First-principles data

adsorbate-free Ge(100) with buckled Ge-Ge dimers in a p(2×2) arrangement, Si atom (bonded to 3 H and N; one of 3 alike) of intact adsorbed trisilylamine, surface coverage 0.78 nm⁻² | HSE06 ΔSCF on r2SCAN+rVV10 geometries (remark: its lab check passed, but had no case like this; at best metastable, as a reacted form is lower) | EB(Si 2p3/2) (adsorbate-free surface E_vac = 0, calibrated to one experimental line): 106.43 eV